First-principles data

| formula | space group | method | result |
|---|---|---|---|
| Au9InBi2 | P-1 | r2SCAN | 6s orbital population per Bi atom (occupied states) 1.9; mean energy of the filled bismuth 6s states measured from the Fermi level -11.02 eV; 6p orbital population per Bi atom (occupied states) 3.2; mean energy of the filled bismuth 6p states measured from the Fermi level -3.61 eV |
| Sr6As2PI3 | C2/m, no. 12 | r2SCAN+rVV10 | 4s orbital population per As atom (occupied states) 1.8; band center ε_4s − E_VBM of occupied As states -8.63 eV; 4p orbital population per As atom (occupied states) 5.0; band center ε_4p − E_VBM of occupied As states -0.51 eV; 3p orbital population per P atom (occupied states) 5.0; band center ε_3p − E_VBM of occupied P states -0.62 eV |
| AuAsSe | P2_1/c, no. 14 | r2SCAN+rVV10 | 5d orbital population per Au atom (occupied states) 9.4; band center ε_5d − E_VBM of occupied Au states -4.51 eV; 4s orbital population per As atom (occupied states) 1.8; band center ε_4s − E_VBM of occupied As states -10.37 eV; 4p orbital population per As atom (occupied states) 3.3; band center ε_4p − E_VBM of occupied As states -3.17 eV |
| La2PtSi2 | C2/m | r2SCAN | 5d orbital population per La atom (occupied states) 2.1; mean energy of the filled lanthanum 5d states measured from the Fermi level -2.42 eV; 4f orbital population per La atom (occupied states) 0.2; mean energy of the filled lanthanum 4f states measured from the Fermi level -1.87 eV; 5d orbital population per Pt atom (occupied states) 8.9; mean energy of the filled platinum 5d states measured from the Fermi level -3.79 eV |